Computed values

| Crystal | Space group | System | Theory | Remark | Result |
|---|---|---|---|---|---|
| transfer of one hydrogen atom from SiHCl₃* to the surface, leaving SiCl₃*, on Ni/Si-terminated NiSi(111) with Si preadsorbed at an areal density of 2.6 nm⁻² | - | simulation cell of 1.16 nm² in the surface plane | rev-vdW-DF2 | - | Si-H distance in the transition state (breaking bond) 1.63 Å; magnitude of the transition state's imaginary frequency (rigid slab) 111 cm-1; net Bader charge on the adsorbate in the transition state -0.13 e; zero-point correction to the forward barrier -0.05 eV |
| AuAl₂ | No. 225 | 0.2 atomic percent excess gold | r2SCAN + transition-state theory with r2SCAN vibrations | this method missed its lab check on diffusion in compounds; a lower path may exist | Arrhenius activation energy at 300 °C of the net-transport (not tracer) diffusivity of whole formula units 2.10 eV; log10 of the net-transport (not tracer) diffusivity of whole formula units in cm²/s at 100 °C -30.4; log10 of the net-transport (not tracer) diffusivity of whole formula units in cm²/s at 300 °C -20.6; log10 of the net-transport (not tracer) diffusivity of whole formula units in cm²/s at 400 °C -17.9; prefactor of the net-transport (not tracer) diffusivity of whole formula units 0.007 cm²/s; activation volume of the net-transport (not tracer) diffusivity of whole formula units 0.62 atomic volumes |
| ZnTe | No. 216 | γ-line for a rigid shift of 1/2[110] on the (001) plane, interlayer distance across the slip plane: 1.53 Å | HSE06 on r2SCAN geometries | not checked against measurements | unstable stacking fault energy (relaxed only along the normal) 1477 mJ/m² |
| dissociation of adsorbed NH₃ into adsorbed NH₂ and H on (CH₃)₃CN-precovered Mo(110) (1.7 (CH₃)₃CN per nm²) | - | simulation cell of 1.75 nm² in the surface plane | harmonic transition-state theory on rev-vdW-DF2 | this method missed its lab check on clean surfaces' barriers | log10 of the forward rate constant in s⁻¹ (200 °C) 6.6; log10 of the forward rate constant in s⁻¹ (300 °C) 7.6; log10 of the forward rate constant in s⁻¹ (400 °C) 8.3; log10 of the backward rate constant in s⁻¹ (300 °C, per site at unit coverages) -1.2 |
| gaseous RuF | - | name: ruthenium monofluoride | ωB97M-V//ωB97X-D3(BJ) | - | Ru 5s share of the extra electron's orbital in the relaxed anion 70 %; Ru 4d share of the extra electron's orbital in the relaxed anion 7 %; F 2p share of the extra electron's orbital in the relaxed anion 5 %; share of the extra electron's orbital in the relaxed anion that lies outside the free atoms' occupied shells 16 %; root-mean-square radius of the extra electron's orbital in the relaxed anion 2.1 Å |
| hydroxylated α-Al₂O₃(0001) slab bearing 15.3 bridging OH per square nanometer of surface | - | gain peak (mostly the O-H stretch of OH bonded to two Al and Hf) in the infrared difference spectrum (after less before, reacting groups only, field normal to the surface, 20 cm-1 line width) of the step O-H* + Hf(OMe)4 → O-Hf(OMe)3* + MeOH, lateral cell size 1.4 nm² | r2SCAN+rVV10 | not checked against measurements; the product may have lower forms | infrared intensity gained (per cell, as that of one line of the same height) 3.5 km/mol |
| SiO₂(101) (α-cristobalite, 4.9 single silanols/nm²) | - | band of the antisymmetric deformation of CH3 bonded to C (4 modes per cell) at the reacting site after the step O-H* + Hf(MeCp)2Me(OMe) → O-Hf(MeCp)2(OMe)* + CH4, lateral cell size 1.6 nm² | r2SCAN+rVV10 | the product may have lower forms | share of the named motion in the band 63 % |
| indium-doped wurtzite AlN (50% of cation sites) | - | zero pressure, single Al₂₄In₂₄N₄₈ SQS realization, uniform (no nucleation or domain walls) switching through the layered hexagonal structure | r2SCAN+rVV10 | - | volume per cation site (at the transition state) 24.47 Å³; c/a ratio (at the transition state) 1.317; calculated band gap (at the transition state) 1.41 eV |
| Ru(0001) slab with H adatoms in threefold fcc sites at full monolayer coverage | - | Br atom (bonded to 3 Ru of the surface) of adsorbed atomic Br, surface coverage 0.99 nm⁻² | PBEsol ΔSCF on r2SCAN+rVV10 geometries | a bond of the surface opens | core-level Br 3d5/2 binding energy (from the Fermi level, calibrated to one measured line) 69.09 eV |
| Si(111) with one H on each top Si atom | - | etch step (*Si)SiCl3 + Cl2(g) → *SiCl + SiCl4(g) (Cl2 breaking the last Si-Si back bond; once the site has reacted with 2 HCl), lateral cell area of 1.15 nm² | r2SCAN+rVV10 | - | zero-point correction to the reaction energy (from the separated reactants to the separated products) 0.03 eV |
| gas-phase dissociative electron attachment e⁻ + ScEtCl2 → ScCl2⁻ + C2H5 | - | - | r2SCAN-D4//ωB97X-D3(BJ) | not checked against measurements | thermochemical threshold energy at 0 K 1.38 eV |
| freestanding (001)-oriented Hf₀.₅Zr₀.₅O₂ thin film 12 cation layers thick, cut from the ferroelectric orthorhombic Pca2_1 phase | - | polar c axis, alternating Hf/Zr layers, bare surfaces named for the polarization before relaxation | r2SCAN+rVV10 | not checked against measurements; the film left that phase as it relaxed, and what it became depends on the search | spacing between cation layers 1 and 2 (counted from the polarization's positive face) 2.733 Å; spacing between cation layers 2 and 3 (counted from the polarization's positive face) 2.646 Å; spacing between cation layers 3 and 4 (counted from the polarization's positive face) 2.641 Å; spacing between cation layers 4 and 5 (counted from the polarization's positive face) 2.651 Å; spacing between cation layers 5 and 6 (counted from the polarization's positive face) 2.631 Å; spacing between cation layers 6 and 7 (counted from the polarization's positive face) 2.599 Å |